{"formula": "Mg₃CuAu₁₂", "sg": "P4/mmm", "xc": "r2SCAN", "real relative permittivity (n² − k²) at 633 nm": -11, "Im(ε) at 633 nm": 4.7}
{"formula": "Hf₆Al₂N", "sg": "Fm3̄m", "xc": "r2SCAN", "real relative permittivity (n² − k²) at 633 nm": -1.7, "Im(ε) at 633 nm": 18}
{"formula": "CuInSe₂", "sg": "P3m1", "xc": "r²SCAN+rVV10", "real relative permittivity (n² − k²) at 633 nm": 12, "Im(ε) at 633 nm": 4.2}
{"formula": "Sr₄Cu₂Zn₃", "sg": "C2/m", "xc": "r2SCAN", "real relative permittivity (n² − k²) at 633 nm": -8.4, "Im(ε) at 633 nm": 9.0}
{"formula": "Ca₅Mg₃", "sg": "P4/mmm", "xc": "r2SCAN", "real relative permittivity (n² − k²) at 633 nm": -7.5, "Im(ε) at 633 nm": 4.1}
{"formula": "Y2IrPt3Ge4", "sg": "P-4m2", "xc": "r2SCAN", "real relative permittivity (n² − k²) at 633 nm": -4.2, "Im(ε) at 633 nm": 18}
{"formula": "Ta6Mn5Ru", "sg": "Immm", "xc": "r2SCAN", "real relative permittivity (n² − k²) at 633 nm": 22, "Im(ε) at 633 nm": 34}
{"formula": "MgPtSn₂", "sg": "P2₁/m", "xc": "r2SCAN", "real relative permittivity (n² − k²) at 633 nm": -4.0, "Im(ε) at 633 nm": 26}
{"formula": "MgCu₄Al₈", "sg": "I4/mmm", "xc": "r2SCAN", "real relative permittivity (n² − k²) at 633 nm": -16, "Im(ε) at 633 nm": 43}
{"formula": "Ba₃Cu₂Ga₃", "sg": "C2/m", "xc": "r2SCAN", "real relative permittivity (n² − k²) at 633 nm": -5.9, "Im(ε) at 633 nm": 14}
{"formula": "SrPt₂In₇", "sg": "I4/mmm", "xc": "r2SCAN", "real relative permittivity (n² − k²) at 633 nm": -9.3, "Im(ε) at 633 nm": 20}
{"formula": "La2Pt4AgAs3", "sg": "P-4m2", "xc": "r2SCAN", "real relative permittivity (n² − k²) at 633 nm": 5.7, "Im(ε) at 633 nm": 15}
{"formula": "Sc₂Rh₃Si₅", "sg": "C2/c", "xc": "r2SCAN", "real relative permittivity (n² − k²) at 633 nm": 5.9, "Im(ε) at 633 nm": 18}
{"formula": "Sr3Pt7Zn2", "sg": "R-3m", "xc": "r2SCAN", "real relative permittivity (n² − k²) at 633 nm": -5.4, "Im(ε) at 633 nm": 23}
{"formula": "Pd6Cu2Al", "sg": "Fmmm", "xc": "r2SCAN", "real relative permittivity (n² − k²) at 633 nm": -9.3, "Im(ε) at 633 nm": 17}
{"formula": "ScMgBi₂", "sg": "R3m", "xc": "r²SCAN+rVV10", "real relative permittivity (n² − k²) at 633 nm": 6.8, "Im(ε) at 633 nm": 18}
{"formula": "NiZn₂", "sg": "Pnma", "xc": "r2SCAN", "real relative permittivity (n² − k²) at 633 nm": -7.9, "Im(ε) at 633 nm": 15}
{"formula": "Sc4OsCu2Ga", "sg": "R-3m", "xc": "r2SCAN", "real relative permittivity (n² − k²) at 633 nm": 5.9, "Im(ε) at 633 nm": 11}
{"formula": "Ta4Mo3", "sg": "C2/m", "xc": "r2SCAN", "real relative permittivity (n² − k²) at 633 nm": -0.04, "Im(ε) at 633 nm": 24}
{"formula": "LiSrGe₂", "sg": "Pnma", "xc": "r2SCAN", "real relative permittivity (n² − k²) at 633 nm": 7.5, "Im(ε) at 633 nm": 11}
{"formula": "Mg5AgIn2Ga2", "sg": "P4/mbm", "xc": "r2SCAN", "real relative permittivity (n² − k²) at 633 nm": -28, "Im(ε) at 633 nm": 20}
{"formula": "Ac₂AgOsO₈", "sg": "P1̄", "xc": "r2SCAN", "real relative permittivity (n² − k²) at 633 nm": 9.4, "Im(ε) at 633 nm": 7.2}
{"formula": "Zr₂TaNbGe₂", "sg": "Immm", "xc": "r2SCAN", "real relative permittivity (n² − k²) at 633 nm": 3.9, "Im(ε) at 633 nm": 23}
{"formula": "NiPd2Cu", "sg": "P4/mmm", "xc": "r2SCAN", "real relative permittivity (n² − k²) at 633 nm": -12, "Im(ε) at 633 nm": 18}